Formula	Space group	Theory	Result
tetragonal IrRu2ScC	P4/mmm, #123	r2SCAN	shear modulus 158 GPa; Young's modulus 395 GPa; Poisson ratio (ν) 0.25; crystal density 11.2 g/cm3; bulk modulus 263 GPa; A^U 0.16
trigonal Sn2ZrSc3N2	P3m1, #156	r2SCAN	shear modulus 77.6 GPa; Young's modulus 192 GPa; Poisson ratio (ν) 0.24; crystal density 6.00 g/cm3; bulk modulus 123 GPa; A^U 0.05
tetragonal Zn5TiHf4	P4/mmm, #123	r2SCAN	bandgap calculated with spin–orbit coupling (SOC) 0.00 eV
Pd2Bi3	R-3c	r2SCAN+rVV10	palladium 4d density of states at the Fermi energy per eV per palladium atom 0.25; bismuth 6s density of states at the Fermi energy per eV per bismuth atom 0.058; bismuth 6p density of states at the Fermi energy per eV per bismuth atom 0.56
rhombohedral Gd2H4Te	R-3m, #166	r2SCAN	per-atom electron population of the occupied Te(5s) states 1.6; tellurium 5s band centre (filled states only, valence band top at zero) -10.77 eV; per-atom electron population of the occupied Te(5p) states 4.4; tellurium 5p band centre (filled states only, valence band top at zero) -2.21 eV
tetragonal NiVBaP2	I-4m2, #119	r2SCAN	magnetic moment 0.21 Bohr magnetons per atom
orthorhombic FeBa2S3	Pnma, #62	r2SCAN+rVV10	single-crystal elastic constant C11 94.5 GPa; single-crystal elastic constant C12 23.4 GPa; single-crystal elastic constant C13 34.1 GPa; single-crystal elastic constant C22 83.5 GPa; single-crystal elastic constant C23 38.4 GPa; single-crystal elastic constant C33 86.0 GPa
monoclinic La6AsP2Te3	C2/m, #12	r2SCAN+rVV10	Te 5p-band center vs. E_F (occupied states) -3.52 eV
BaRh3As2	C2/m	r2SCAN	minimum Rh–As interatomic distance 2.40 angstrom; minimum Ba–As interatomic distance 3.36 angstrom
Ru(Se2O5)(SeO4)	Cc	HSE06	computed energy gap 2.06 eV
Li2Co(SO4)2	P21/c	r2SCAN+U	density of states effective mass for electrons 31 m_0; N_C (300 K) 4.4e+21 per cm³; energy of the next same-spin conduction band above the lowest conduction band 0.88 eV; hole effective mass 5.5 m_0; valence-band density-of-states effective mass 5.9 m_0; effective density of states in the valence band at 300 K 3.6e+20 per cm³
tetragonal ZrErSb	I4/mmm, #139	r2SCAN	single-crystal elastic constant C11 119 GPa; single-crystal elastic constant C12 70.9 GPa; single-crystal elastic constant C13 52.2 GPa; single-crystal elastic constant C33 172 GPa; single-crystal elastic constant C44 44.3 GPa; single-crystal elastic constant C66 62.5 GPa